Calculated properties

| formula | symmetry | method | result |
|---|---|---|---|
| K4Cu3O4 | Immm | DFT (r2SCAN) | density 2.37 g/cm³; energy above competing phases 282 meV/atom; cohesive energy 3.27 eV/atom |
| tetragonal MgZr2Hg3 | P4/mmm | DFT (r2SCAN) | net magnetic moment 0.00 μB/atom |